Simulation summary

formula  symmetry  method  result  observed
Ni3 Rb2 Te4  #69  r2SCAN+rVV10  hole effective mass along the b axis 0.55 m0; hole mass along the a-axis 0.57 m0; hole effective mass along c 7.4 m0  -
tetragonal PCl5  -  r2SCAN+rVV10  hole effective mass in the ab plane 3.3 m0  -
Ba1 Nb4 O12 Sr1  #123  r2SCAN  hole effective mass in the ab plane 2.2 m0; hole effective mass along c 2.3 m0  -
InCrO3  R-3  r2SCAN+U  hole effective mass in the ab plane 2.1 m0; hole effective mass along c 3.1 m0  -
La3Si2O8F  C2/c  r2SCAN  hole effective mass along a direction 23° from [101] 1.9 m0; hole effective mass along the b axis 2.4 m0; effective mass of holes in the [10−1] direction 9.9 m0  -
Cs1 Pu1 S2  #166  r2SCAN+rVV10  hole effective mass in the ab plane 0.49 m0; hole effective mass along c 7.3 m0  -
PbS  I4/mmm  r2SCAN+rVV10  hole effective mass in the ab plane 0.20 m0; hole effective mass along c 1.1 m0  PbS (Fm-3m): hole mass 0.1 m_e (approximate); PbS (halite, Fm-3m): hole mass 0.1 m_e (density-of-states)
Fe1 O3 S1  #148  r2SCAN+U  hole effective mass in the ab plane 48 m0; hole effective mass along c 19 m0  -
Cs2 I4 In1 Tl1  #10  r2SCAN+rVV10  m* of holes at 5° from the a-axis 1.9 m0; hole effective mass along the b axis 2.4 m0; hole effective mass m_h* at 5° from the (001) normal 3.8 m0  -
In1 Sr2 Te5 Y1  #36  r2SCAN+rVV10  hole effective mass along the b axis 0.76 m0; hole mass along the a-axis 1.1 m0; hole effective mass along c 2.3 m0  -
C3H4KN3O4  #12  r2SCAN+rVV10  hole effective mass along a direction 9° from [101] 18 m0; hole effective mass along a direction 16° from [10−1] 42 m0  -
I7 Nb3 Te1  #156  r2SCAN+rVV10  hole effective mass in the ab plane 5.3 m0; hole effective mass along c 3.5 m0  -
Cu1 O5 Ti2  #15  r2SCAN  hole effective mass along the b axis 2.3 m0; hole effective mass at 4° from the a* axis 3.4 m0; hole effective mass at 4° from the c axis 9.8 m0  -
Bi3 Br1 Se4  #12  r2SCAN+rVV10  hole effective mass along the b axis 0.74 m0; hole effective mass at 13° from the a* axis 1.1 m0; hole effective mass at 13° from the c axis 2.6 m0  -
Bi1 Np2 S6 Tl3  #12  r2SCAN+rVV10  m* of holes at 3° from the a-axis 2.3 m0  -
Ge1 Li2 S2 Se1  #36  r2SCAN  hole effective mass along c 0.36 m0; hole effective mass along the b axis 2.7 m0; hole mass along the a-axis 2.7 m0  -